Simulation summary

Formula; Space group; System; Theory; Remark; Result
CdHfF6; P3; -; BEEF-vdW; -; harmonic mean of the directional hole effective masses 2.772 m_e
C6H8Cl6Cu2N4; P-1; -2.4% biaxial strain in the (001) plane, other dimensions held; HSE06+D3(BJ); not the ground state; total magnetic moment per atom 0.1 μB/atom
CaCu2GeSe4; I-4; -; HSE; -; "density 4.638 g/cc; mean nearest-neighbour distance 2.463 Å; unit-cell edge length a 5.764 Å; unit-cell edge length c 11.97 Å; avg. NN distance at the Ca site (4 neighbors) 2.803 Å"
RuNiAl2; P4/mmm; +3% (100) biaxial strain; HSE; -; density of electronic states g(E) within roughly 0.2 eV on either side of the Fermi level 0.147 states/eV per atom
Zn5In2S8; I-4m2; -; SevenNet-0 (machine-learned potential); -; volume 22 Å3/atom
InAl2BP4; Cm; -; r²SCAN; -; harmonic mean of the directional hole effective masses 0.394 m_e
YPt4Ag; F-43m; -; GGA-PBEsol; -; "density of electronic states g(E) within roughly 0.2 eV on either side of the Fermi level 0.680 states/eV per atom; modulus of rigidity (Hill average) 81.04 GPa; aggregate Young's modulus Y (VRH) 213.4 GPa; elastic constant C11 278.2 GPa; elastic constant C12 151.4 GPa; elastic constant C44 95.52 GPa"
NbNi2Rh3Al2; P3m1; cell parameters taken from NbNi2Cu3Al2; MS-B86bl; -; density of electronic states g(E) within roughly 0.2 eV on either side of the Fermi level 0.665 states/eV per atom